| formula | symmetry | functional | remark | result |
|---|---|---|---|---|
| ZrPd14Au | P4/mmm | r²SCAN | - | interband ε2 (0.5 eV) 102; interband ε2 (0.75 eV) 67; interband ε2 (1 eV) 50; interband ε2 (1.25 eV) 43; interband ε2 (1.5 eV) 30; interband ε2 (2 eV) 19 |
| Y6Fe2Zn | Immm | r²SCAN | - | net moment 0.0 μB/atom |
| RhTeS2 | R-3m | r²SCAN | - | plasma frequency 4.04 eV; rms Fermi velocity 6.79 ×10⁵ m/s; resistivity times mean free path 21.6 ×10⁻¹⁶ Ω m²; lowest plasma frequency 1.84 eV; highest plasma frequency 4.78 eV; resistivity times mean free path along best axis 15.8 ×10⁻¹⁶ Ω m² |
| NiRh4Pt5 | Pmmm | r²SCAN | - | energy of formation 0.0 eV/atom |
| Mn2RuZnN | P4/mmm | r²SCAN | - | quadrupole coupling size (Ru) 43.6 MHz; highest NQR line (Ru) 13.1 MHz; field gradient Vzz (Zn) 2.03 ×10²¹ V/m²; field gradient's asymmetry (Zn) 0.00; quadrupole coupling size (Zn) 6.00 MHz; highest NQR line (Zn) 1.80 MHz |
| Mg4Pt3Ag | R-3m | r²SCAN | - | states at the Fermi level 0.31 per eV per atom |
| Zn2V3O8 | P63mc | r2SCAN+U | - | energy of formation -2.2 eV/atom |
| Na3BiNp2Se6 | C2/m | r2SCAN+rVV10 | - | sizes of spin moments (with spin-orbit coupling, Np) 3.58 μB |
| DyOI | P4/nmm | HSE | 4f levels left out | computed least direct gap 4.66 eV; computed band gap with spin-orbit coupling 4.14 eV; computed least direct gap with spin-orbit coupling 4.31 eV |
| Fe-1212 (Sr2YCu2FeO7) | Ima2 | r2SCAN+U | - | elastic constant (C11) 189 GPa; elastic constant (C12) 75.6 GPa; elastic constant (C13) 70.4 GPa; elastic constant (C22) 236 GPa; elastic constant (C23) 85.0 GPa; elastic constant (C33) 260 GPa |
| Cr3Ir7 | C2/m | r²SCAN | - | plasma frequency 3.84 eV; rms Fermi velocity 3.46 ×10⁵ m/s; resistivity times mean free path 12.9 ×10⁻¹⁶ Ω m²; lowest plasma frequency 2.86 eV; highest plasma frequency 4.50 eV; resistivity times mean free path along best axis 9.84 ×10⁻¹⁶ Ω m² |
| MgHg3Te4 | I-42m | r2SCAN+rVV10 | - | electron density of states mass 0.045 m_e; effective density of conduction states at 300 K 2.4e+17 per cm³; distance to the next conduction band 1.76 eV; hole mass 0.58 m_e; hole density of states mass 1.4 m_e; effective density of valence states at 300 K 4.3e+19 per cm³ |
| Sr2MgSbO6 | R-3 | r²SCAN | - | magnetisation 0.091 T; spin polarisation at Fermi level -98 % |
| KCuInCl6 | C2 | HSE | - | sizes of the largest moments within atomic spheres (Cu) 0.68 μB |
| SrRu2Sn3 | Cmcm | r²SCAN | - | interband ε2 (0.5 eV) 51; interband ε2 (0.75 eV) 40; interband ε2 (1 eV) 25; interband ε2 (1.25 eV) 18; interband ε2 (1.5 eV) 16; interband ε2 (2 eV) 11 |
| Ba3Pd2Ga2 | Immm | r²SCAN | - | interband ε2 (0.5 eV) 45; interband ε2 (0.75 eV) 30; interband ε2 (1 eV) 19; interband ε2 (1.25 eV) 19; interband ε2 (1.5 eV) 21; interband ε2 (2 eV) 15 |